First-principles data

loss of CO from Ru(CO)(NH₃) to give Ru(NH₃) in the gas phase; ωB97M-V//ωB97X-D3(BJ) (remark: not checked against measurements; a ground state's spin is unsure); dissociation energy at 0 K 2.66 eV
substitutional Ir on the Cu site in amorphous Cu₅₀Ta₅₀, mean value over the sites sampled; r²SCAN (remark: this method missed its lab check; a learned potential made the glass; only 2 sites gave a value; sites were chosen for an easy hop of the host's atom); relative activation energy for vacancy hopping vs Cu (barrier difference less binding) 0.14 eV
gaseous MoI4, 10 Pa in N₂ diluent (100 Pa); unimolecular rate theory on PBE0-D3(BJ) (remark: the same calculation in ωB97M-V missed its lab check on main-group rates); upper bound on the total one-step unimolecular decomposition rate constant, as log10(k/s⁻¹), at 100 °C -14.6; upper bound on the total one-step unimolecular decomposition rate constant, as log10(k/s⁻¹), at 200 °C -8.7; upper bound on the total one-step unimolecular decomposition rate constant, as log10(k/s⁻¹), at 300 °C -5.0; upper bound on the total one-step unimolecular decomposition rate constant, as log10(k/s⁻¹), at 400 °C -2.5; conservative (lower-bound) decomposition temperature, total one-step unimolecular rate of 0.01 s⁻¹ 425 °C
CH₃C-covered Rh(211), supercell area of 1.07 nm²; r²SCAN+rVV10//rev-vdW-DF2 (remark: a forced packing, past saturation; the slab's lower magnetic state isn't used); E_form per adsorbate (mean, 12.2 nm⁻², reference states CH₄(g), H₂(g)) 2.20 eV
OH-functionalized amorphous SiO₂ at 4.1 OH/nm², etch step (*O)2SiF2 + CF4(g) → (*O)SiF3 + *OCF3 (CF4 breaking the Si-O back bond; once the site has reacted with 1 HF), attack on the 1.61 Å bond of the Si with pre-reaction bonds to F (1.57, 1.58 Å) and O (1.60, 1.61 Å), in a cell of 1.45 nm²; HSE06-D3(BJ)//r²SCAN+rVV10 (remark: not checked against measurements; one patch of a glass that a learned potential made; one site of one small amorphous model; the surface is metastable, as it has a lower form); E_ads of the reactant (negative if bound) -0.20 eV; product energy relative to the separated reactants -0.26 eV; E(product) − E(separated reactants) at the best site found -0.44 eV
monoclinic HfO₂ in P2₁/c, no. 14, Hf-site Al paired with a H interstitial defect, charge +1, spin 1/2, about C1 symmetry, nucleus: O with 3 Hf at 2.05 to 2.15 Å, 2.61 Å from the atom with the most spin; r²SCAN on HSE06 geometries (remark: a lower, rearranged state exists; in a test radical the isotropic part was over 25% off the all-electron value); Fermi contact hyperfine coupling a_iso of ¹⁷O -17.4 MHz; ¹⁷O axial hyperfine parameter b with A∥ = a + 2b -17.3 MHz
SiH₂Br₂ on Si-terminated NbSi₂(101̄2); optB88-vdW//rev-vdW-DF2 (remark: the same calculation in rev-vdW-DF2 missed its lab check; some starts fell apart, so it may be short-lived); binding energy to the surface (negative if bound) -0.90 eV; formation energy referenced to gas-phase HBr, SiH₄ and H₂ -2.47 eV
O₂ on the TiN(111) surface with a full monolayer of O substituting for the next N layer, non-dissociative adsorption, θ = 1.08 nm⁻²; vdW-DF2 (remark: not checked against measurements; an idealized termination; at best metastable, as a reacted form is lower in r2SCAN+rVV10; a bond of the surface opens); ΔE_ads (negative means binding) -3.04 eV
bilayer of H-WSTe (S-W-Te from the bottom) on MoSe2 in AbA AcA stacking, stacking listed bottom to top, anions in uppercase, layers strained to a common in-plane lattice constant; DFT-LDA (remark: not checked against measurements); E − E(AbA BaB) 71.27 meV per unit cell; interlayer spacing d (between the facing atomic planes) 3.649 Å; electrostatic potential offset between vacuum plateaus (top minus bottom) 1343.3 mV
amorphous Ga2O3, O atom (bonded to 4 Ga; to 3 Ga without the defect; 3.07 Å from the defect) at an O vacancy holding one H (charge -1; as H on metal; the missing O was bonded to 3 Ga; nearest metals Ga at 1.1 Å, Ga at 1.6 Å, Ga at 2.5 Å, Ga at 3.1 Å and Ga at 3.4 Å); HSE06 on r²SCAN geometries (remark: such values missed their lab check; a learned potential made the glass; metals trap two of the electrons, and in HSE06 such forms are almost never as stable as charge +1); ¹⁷O quadrupole coupling C_Q (eQV_zz/h) -2.36 MHz
gaseous WOBr4, 10 Pa in N₂ diluent (100 Pa); unimolecular rate theory on ωB97M(2)//PBE0-D3(BJ) (remark: the same calculation in ωB97M-V missed its lab check on main-group rates); upper bound on the total one-step unimolecular decomposition rate constant, as log10(k/s⁻¹), at 100 °C -11.6; upper bound on the total one-step unimolecular decomposition rate constant, as log10(k/s⁻¹), at 200 °C -6.0; upper bound on the total one-step unimolecular decomposition rate constant, as log10(k/s⁻¹), at 300 °C -2.6; upper bound on the total one-step unimolecular decomposition rate constant, as log10(k/s⁻¹), at 400 °C -0.4; conservative (lower-bound) decomposition temperature, total one-step unimolecular rate of 0.01 s⁻¹ 325 °C
P42/nmc tetragonal HfO₂ containing 3.12% yttrium and 3.12% niobium on the metal sites, σ = 0, single SQS configuration, Hf₃₀YNbO₆₄; r²SCAN+rVV10; effective coordination number of O 3.2; average bond distance of O to its bonded neighbors 2.133 Å